Crystal; Space group; Theory; Remark; Result
MgCo4(TeO3)4Cl2; C2/c; the RPA on the spins' coupling (on r2SCAN+U's orbitals); too small to rank the orders; RPA energy gain of ferromagnetic over antiparallel alignment -4 meV per magnetic atom
defect chalcopyrite Ga2MnS4; -; the RPA on the spins' coupling (on r2SCAN+U's orbitals); too small to rank the orders; RPA energy gain of ferromagnetic over antiparallel alignment -2 meV per magnetic atom
LiMnPO4; Cc; the RPA on the spins' coupling (on r2SCAN+U's orbitals); too small to rank the orders; RPA energy gain of ferromagnetic over antiparallel alignment -3 meV per magnetic atom
orthorhombic yttrium manganese iron oxide (YMnFeO5); Pbam; the RPA on the spins' coupling (on r2SCAN+U's orbitals); -; "RPA energy gain of ferromagnetic over antiparallel alignment -61 meV per magnetic atom; RPA cation–anion–cation exchange constant -15.3 meV"
orthorhombic sodium calcium manganese oxide (NaCaMnO4); Cmcm; the RPA on the spins' coupling (on r2SCAN+U's orbitals); -; RPA energy gain of ferromagnetic over antiparallel alignment -6 meV per magnetic atom
spinel Cr2CoO4; Fd-3m; the RPA on the spins' coupling (on r2SCAN+U's orbitals); -; "RPA energy gain of ferromagnetic over antiparallel alignment -45 meV per magnetic atom; RPA cation–anion–cation exchange constant -5.6 meV"
angelellite (Fe4O11As2); -; the RPA on the spins' coupling (on r2SCAN+U's orbitals); -; RPA energy gain of ferromagnetic over antiparallel alignment -146 meV per magnetic atom
CoGa2O4; Fd-3m; the RPA on the spins' coupling (on r2SCAN+U's orbitals); -; RPA energy gain of ferromagnetic over antiparallel alignment -7 meV per magnetic atom